Computed values

At the HSE06 ΔSCF on r2SCAN+rVV10 geometries level, an O atom (bonded to C; O-C 1.14 Å; one of 5 alike) of intact adsorbed dicobalt hexacarbonyl tert-butylacetylene on bare Ge(100), with buckled dimers (p(2×2)) (coverage 0.78 per nm²) (remark: not checked against measurements; partly dissociated, with a bond stretched by over 18%; less sure, as electrons probably drifted into a level that the hole pulls down) shows a core-level O 1s binding-energy shift (relative to O bonded to C in gaseous CCTBA) of -1.14 eV.
According to r2SCAN with a full core hole, an O atom (neighbours In at 2.09 Å (which has 6 O), In at 2.10 Å (5 O), In at 2.11 Å (6 O)) in In-Ga-Zn oxide (amorphous, 4:1:1 metal atomic ratio) (melt-quench model no. 5, without defects, 1 eV smearing, energy calibration from the experimental ZnO peak position) (remark: such values missed their lab check; a learned potential made the glass) has an onset of the O K-edge absorption (where the cross-section reaches 0.25 Mb) of 531.39 eV, a centroid of the O K-edge absorption (over 528 to 548 eV) of 538.07 eV, a peak energy of the O K-edge absorption (1st of 2 peaks) of 533.1 eV and a peak energy of the O K-edge absorption (2nd of 2 peaks) of 537.8 eV.
According to PBE0-D3(BJ)/SMD//B3LYP-D4, the aqueous cleavage of the Si-N bond of the silicon oxynitride cluster model Si(OSiH3)2(NH2)-NHSiH3 by HF2⁻ with NH4⁺ (with 3 extra water molecules treated explicitly, 1 mol L⁻¹ preassembled etchant, via an associative pathway) (remark: this method missed its lab check; probably overstates the barrier, as another protonated group would leave first; ωB97M-V's Si-N barriers are far below those from measured etch rates) has a Gibbs energy barrier at 25 °C (largest rise from the reactants or any minimum reached first) of 40.3 kJ/mol and a log10 of the Eyring rate per bond in s⁻¹ (25 °C, 1 mol/L of preassociated etchant) of 5.7.
According to r2SCAN, a single interstitial Y atom in a-SiOCN:H with 11% H (charge: +1, configurational average over supercells) (remark: not checked against measurements; the glass is a bond-switching model; an electronic state is unsure; a lower path may be missing) has a barrier to migrate 10 Å from its lowest site of 3.34 eV.